Calculated properties

When MgIn2GeN4 in I-42m, #121 is calculated with an estimate of the branch point (r2SCAN), the branch-point energy E_BP above the valence-band edge is 1.70 eV. When In4GaN5 in P21 is calculated with an estimate of the branch point (r2SCAN), the branch-point energy E_BP above the valence-band edge is 1.39 eV. We ran an estimate of the branch point (r2SCAN+rVV10) on BaCd2P2 in P-3m1, #164 and found that its branch-point energy E_BP above the valence-band edge is 0.43 eV. When In3ClF2 in P4/nmm, #129 is calculated with an estimate of the branch point (r2SCAN+rVV10), the branch-point energy E_BP above the valence-band edge is -0.41 eV. We ran an estimate of the branch point (r2SCAN) on Bi2GeO5 in Cmc2_1, #36 and found that its branch-point energy E_BP above the valence-band edge is 1.91 eV. When Cd2GeON2 in Cc, #9 is calculated with an estimate of the branch point (r2SCAN), the branch-point energy E_BP above the valence-band edge is 1.60 eV. When MgHg2ZnS4 in Pmn21 is calculated with an estimate of the branch point (r2SCAN), the branch-point energy E_BP above the valence-band edge is 1.26 eV. We ran an estimate of the branch point (r2SCAN+rVV10) on Hg7CdInGa15O32 in R3m, #160 and found that its branch-point energy E_BP above the valence-band edge is 2.52 eV. We ran an estimate of the branch point (r2SCAN+rVV10) on Tl2Cd5Te3F6 in I-4m2, #119 and found that its branch-point energy E_BP above the valence-band edge is 0.68 eV. When PbHg4CdZn3Sn3O16 in P2, #3 is calculated with an estimate of the branch point (r2SCAN), the branch-point energy E_BP above the valence-band edge is 2.11 eV. When InSn2ON3 in R-3m is calculated with an estimate of the branch point (r2SCAN), the branch-point energy E_BP above the valence-band edge is 1.42 eV. When TeO3 in R32, #155 is calculated with an estimate of the branch point (r2SCAN+rVV10), the branch-point energy E_BP above the valence-band edge is 3.02 eV.